DFT results

crystal  symmetry  system  theory  remark  substitutional energy [eV]
As1 P3 Si2 Zn2  C2  S(As) center, on 1 of 4 sublattice sites  r2SCAN  -  0.51
S3 Se1 Sn2  P3m1  Te(S) center (site 4 of 6), on 1 of 18 sublattice sites  MACE-MPA-0+D3(BJ) (machine-learned potential)  -  0.81
C4 Ge3 Si1  Cm  P(C) center (site 3 of 3), on 1 of 16 sublattice sites  HSE06  doubtful: it includes the strain energy of another functional's geometry  0.31
MgCu2SiS2Se2  C2  As substituting for S, 1 in 8  r2SCAN+D3(BJ)  -  2.07
KMnF3  Pnma  Ni substituting for Mn, 1 in 8  PBEsol  not the ground state  1.81
Al3 Pd5  Pbam  Ga(Al) center (8-fold site), on 1 of 12 sublattice sites  HSE06  -  0.57
B2 V1 W2  P4/mbm  Ga(B) center, on 1 of 12 sublattice sites  r2SCAN  -  3.02
As5 Ga6 In2 Sb3  P3m1  Ge(As) center (site 3 of 5), on 1 of 15 sublattice sites  r2SCAN  doubtful  0.96
Li8 N2 Te1  I4_1md  As(Te) center, on 1 of 4 sublattice sites  PET-OMat-S+D3(BJ) (machine-learned potential)  -  0.97
As6 In7 Sb1  P1  Te(As) center (site 5 of 6), on 1 of 12 sublattice sites  mBEEF  doubtful: it includes the strain energy of another functional's geometry  0.37
S2 Se6 Ta1 W3  P-6m2  P(Se) center (site 1 of 3), on 1 of 18 sublattice sites  HSE06+D3(BJ)  -  1.57
Gd1 In1 Ir1  P31m  Mn(Ir) center (next to 6 Gd and 3 In), on 1 of 9 sublattice sites  HSE06  doubtful: it includes the strain energy of another functional's geometry  1.97
rock-salt ZrC  Fm-3m  Ge substituting for C, 1 in 16  PET-MAD-S 1.6 (machine-learned potential)  -  2.51
Cd1 Mg2 O4 Zn1  P3m1  P(O) center (next to 1 Cd and 3 Zn), on 1 of 16 sublattice sites  r2SCAN+D3(BJ)-ATM  doubtful: it includes the strain energy of another functional's geometry  4.22
Ir5 Sr1 Zn7  C2  Cd(Zn) center (next to 5 Ir, 1 Sr and 4 Zn), on 1 of 14 sublattice sites  r2SCAN  -  0.55
S3 Sc2  -  Bi(S) center (3-fold site) in a sheet, on 1 of 21 sublattice sites  PBEsol  -  3.67
Ba2F2BrI  P4mm  Te substituting for Br, 1 in 4  LDA  doubtful: it includes the strain energy of another functional's geometry  3.62
HfZrSSe3  P-3m1  Sc substituting for Hf, 1 in 8  r2SCAN+D3(BJ)  -  0.25
Ba1 P3  C2/m  Sn(P) center (3-fold site), on 1 of 24 sublattice sites  AM05  doubtful: it includes the strain energy of another functional's geometry  1.15
Ba1 Bi1 P2 Pd4  P4/mmm  Pb(Bi) center, on 1 of 4 sublattice sites  rMS-RPBEl  doubtful: it includes the strain energy of another functional's geometry  0.05
Al3 Ga3 N2 P4  Pm  Pb(Ga) center (next to 3 N), on 1 of 6 sublattice sites  HSE06  doubtful: it includes the strain energy of another functional's geometry  2.30
B6 Co4 O13  I-43m  Bi(Co) center, on 1 of 8 sublattice sites  HSE06  not the ground state; doubtful: it includes the strain energy of another functional's geometry  4.17
Ge1 Si11  R3  Sn(Ge) center, on 1 of 4 sublattice sites  r2SCAN  -  0.55
Ruddlesden–Popper Sr3Ti2O7  I4/mmm  Ir substituting for Sr (9-fold site), 1 in 12  BLYP  doubtful: it includes the strain energy of another functional's geometry  8.28